Formula	Symmetry	Theory	Remark	Alloy formation enthalpy from the Immm parent compounds Ta3B4 and Ta3Ga4 [meV/atom]
Ta3Ga2B2	Immm	r²SCAN	doubtful: the cell and its end members may not have kept one structure	201.9